Formula; System; Functional; Remark; Result
amorphous In-Ga-Zn oxide (In:Ga:Zn = 5:1:6); "Zn atom (neighbours O at 1.93, 1.94, 1.96 and 1.98 Å; nearest metal Zn at 2.81 Å), defect-free, quenched sample 7"; HSE06 ΔSCF on r2SCAN geometries; "not checked against measurements; a learned potential made the glass"; Zn 2p binding energy relative to the average for zinc in the defect-free film -0.10 eV
amorphous Ga-Zn-O with Ga:Zn = 1:1; "Zn atom (neighbours O at 1.92, 1.94 and 2.08 Å; H at 1.59 Å; nearest metal Zn at 2.83 Å; 1.59 Å from the defect) at interstitial H (charge -1; as H on metal; nearest metals Zn at 1.6 Å, Zn at 1.8 Å, Ga at 3.1 Å, Ga at 3.1 Å and Zn at 3.3 Å)"; LAK ΔSCF on r2SCAN geometries; "not checked against measurements; a learned potential made the glass; usually not the lowest form at this charge; without the cell's charged background, about 0.2 eV higher per unit of positive charge"; Zn 2p binding energy relative to the average for zinc in the defect-free film -0.18 eV
amorphous In-Zn-O with In:Zn = 2:1; "Zn atom (neighbours O at 1.96, 2.00 and 2.03 Å; H at 1.64 Å; nearest metal Zn at 2.92 Å; 1.64 Å from the defect) at two interstitial H from a split H2 (charge 0; as one H on metal and a hydroxyl; the metals nearest to either H are Zn at 1.6 Å, Zn at 1.7 Å, In at 2.6 Å, Zn at 2.6 Å and In at 2.6 Å)"; r2SCAN ΔSCF; "not checked against measurements; a learned potential made the glass"; Zn 2p binding energy relative to the average for zinc in the defect-free film 0.45 eV
amorphous indium gallium zinc oxide with an atomic ratio of In:Ga:Zn = 1:3:6; "Zn atom (with a share of the trapped electrons; neighbours O at 1.94, 1.98 and 1.99 Å; nearest metal Zn at 2.39 Å; 3.46 Å from the defect) at interstitial H (charge -1; as a hydroxyl; nearest metals Zn at 2.2 Å, Zn at 2.4 Å, Ga at 2.4 Å, Zn at 2.7 Å and Zn at 2.8 Å)"; HSE06 ΔSCF on r2SCAN geometries; "not checked against measurements; a learned potential made the glass; metals trap two of the electrons, and in HSE06 such forms are almost never as stable as charge +1; includes a lasting rearrangement of the glass; without the cell's charged background, about 0.2 eV higher per unit of positive charge"; Zn 2p binding energy relative to the average for zinc in the defect-free film -0.49 eV
amorphous In-Zn-O with In:Zn = 1:5; "Zn atom (with a share of the trapped electrons; neighbours O at 1.85 and 2.10 Å; nearest metal Zn at 2.42 Å; 3.02 Å from the defect) at interstitial H (charge -1; as a hydroxyl; nearest metals Zn at 2.4 Å, Zn at 2.4 Å, In at 2.6 Å, Zn at 2.7 Å and In at 2.9 Å)"; HSE06 ΔSCF on r2SCAN geometries; "not checked against measurements; a learned potential made the glass; it may ionize in a larger cell; metals trap two of the electrons, and in HSE06 such forms are almost never as stable as charge +1; without the cell's charged background, about 0.2 eV higher per unit of positive charge"; Zn 2p binding energy relative to the average for zinc in the defect-free film 0.07 eV
cubic zinc sulfide; substitutional Al impurity at the Zn site (Al_Zn), charge +1, atom: Zn with 4 S at 2.32 to 2.40 Å, 3.8 Å from the defect; HSE06 ΔSCF on r2SCAN geometries; such values missed their lab check, which had only other elements; Zn 2p XPS chemical shift relative to the defect-free host 0.46 eV
amorphous Ga-Zn-O with Ga:Zn = 1:2; "Zn atom (neighbours O at 1.95, 1.98 and 2.03 Å; H at 1.63 Å; nearest metal Zn at 3.07 Å; 1.63 Å from the defect) at an O vacancy holding one H (charge -1; as H on metal; the missing O was bonded to 1 Ga and 3 Zn; nearest metals Zn at 1.8 Å, Zn at 1.9 Å, Ga at 2.3 Å, Zn at 2.4 Å and Zn at 3.3 Å)"; LAK ΔSCF on r2SCAN geometries; "not checked against measurements; a learned potential made the glass; metals trap two of the electrons, and in HSE06 such forms are almost never as stable as charge +1; includes a lasting rearrangement of the glass; without the cell's charged background, about 0.2 eV higher per unit of positive charge"; Zn 2p binding energy relative to the average for zinc in the defect-free film -0.15 eV
amorphous In-Ga-Zn oxide (In:Ga:Zn = 3:1:1); "Zn atom (with a share of the trapped electrons; neighbours O at 1.89, 1.98 and 2.27 Å; nearest metal Ga at 2.33 Å; 1.76 Å from the defect) at an O vacancy with one H 3.9 Å away (charge -1; as H on metal; the missing O was bonded to 2 In and 1 Zn; the metals nearest to the vacant site are Ga at 1.1 Å, Zn at 1.8 Å, Zn at 2.0 Å, In at 3.3 Å and Zn at 3.4 Å)"; HSE06 ΔSCF on r2SCAN geometries; "not checked against measurements; a learned potential made the glass; it may ionize in a larger cell; metals trap two of the electrons, and in HSE06 such forms are almost never as stable as charge +1; without the cell's charged background, about 0.2 eV higher per unit of positive charge"; Zn 2p binding energy relative to the average for zinc in the defect-free film -0.16 eV